Formula	Symmetry	System	Functional	Volume [Å³ per atom]
MgCdHg2S4	I-42m	-	PET-OMAD-S (machine-learned potential)	24.4
MgRuGa	Pmmm	-	r2SCAN-L	18.2
RbCdSbBr3Cl3	P1	-0.8% uniaxial strain along [100]	BLYP	39.5
Mo4VRu	P4/mmm	-	optPBE-vdW	15.2
Zn<sub>5</sub>SSe<sub>4</sub>	R3m, no. 160	-	MACE-MPA-0+D3(BJ) (machine-learned potential)	22.1
As<sub>4</sub>SiS<sub>8</sub>	F-43m, no. 216	-	PET-MAD-S 1.6 (machine-learned potential)	22.4
Pb<sub>5</sub>Si<sub>3</sub>	Pm, no. 6	-	hybrid DFT (HSE06)	32.3
Ba<sub>4</sub>SrTe<sub>5</sub>	R-3m, no. 166	-	hybrid DFT (HSE06)	42.4
BaCuZnIn	R3m, no. 160	-	DFT-PBEsol	25.2
TiSi<sub>3</sub>C<sub>4</sub>	Amm2, no. 38	-	DFT-PBEsol	11.0
HfNb	Fd-3m, no. 227	-	AM05	19.3
In<sub>3</sub>GaN<sub>4</sub>	I-42m, no. 121	+1% biaxial strain parallel to (001)	GFN1-xTB (tight binding)	16.2